When ZnInAsTe (Pmm2) is calculated with HSE06, the net magnetization is 0.00 μ_B/atom.

When BaIrIn6 (Immm) is calculated with r2SCAN, the net magnetization is 0.00 μ_B/atom.

When Sc4GaTe (Pnma) is calculated with r2SCAN (remark: the magnetic order is undecided), the net magnetization is 0.00 μ_B/atom.

When Sc3GeTe2 (Fddd) is calculated with r2SCAN, the net magnetization is 0.00 μ_B/atom.